Calculated properties

Q: What does HSE06 hybrid DFT give for N substituting for O near the a-HfO2/a-InGa3Zn2O8 interface (layer: amorphous HfO2, distance from interface 1: 1.9 Å, bonded atoms: 3 Hf + 1 Zn) (remark: one site in one model; this method missed its lab check)?
A: The isotropic N-14 hyperfine coupling of the atom with the most spin (charge state 0) is 30.3 MHz.

Q: What does HSE06 hybrid DFT give for interstitial N near the interface of amorphous Al2O3 on amorphous InGaZnO4 (1.1 Å into the amorphous InGaZnO4 from interface 1, bonded to 1 Ga + 2 O at charge +3, bonded to 1 Al + 1 Ga + 1 O + 1 Zn at charge -1) (remark: one site in one model; this method missed its lab check)?
A: The isotropic N-14 hyperfine coupling of the atom with the most spin (charge state 0) is 41.3 MHz.